DFT results

- thermal ALD of Ir on Ir(111) from Ir(CH2CHCH2)3, then O3, doses: 10 Pa for 2 s then 100 Pa for 10 s, with 5 s purges: a mean-field microkinetic model on optB88-vdW//rev-vdW-DF2 (worse than guessing on published processes) (remark: this model missed its lab check; the precursor already loosens a ligand as it lands; the model has no sink for the precursor's carbon, so any that stays limits growth; saturation is unsure, as dense layers rebuild the surface; unlimited, CVD-like growth from an endless supply of gas, with solid C favoured; the outcome rests on a by-product's vapour pressure, which is very unsure) net Ir GPC at 400 °C 0.39 atoms/nm²
- IrSi growth on the Si-terminated IrSi(011) surface (indexed with b < a < c) by thermal ALD with sequential pulses of Ir(Me-amd)(CO)2 and then Si3H8, doses: 10 Pa for 2 s then 100 Pa for 10 s, with 5 s purges, Me-amd: N,N'-dimethylacetamidinate: a mean-field microkinetic model on r²SCAN+rVV10//rev-vdW-DF2 (worse than guessing on published processes) (remark: this model missed its lab check; growth from the precursor alone may be false; the precursor already loosens a ligand as it lands; the model has no sink for the precursor's carbon, so any that stays limits growth; unlimited, CVD-like growth from an endless supply of gas, off the film's composition, with solid C favoured) net Ir GPC at 300 °C 1.1 atoms/nm², net Si GPC at 300 °C 1.8 atoms/nm², net Ir GPC at 400 °C 29 atoms/nm², net Si GPC at 400 °C 48 atoms/nm²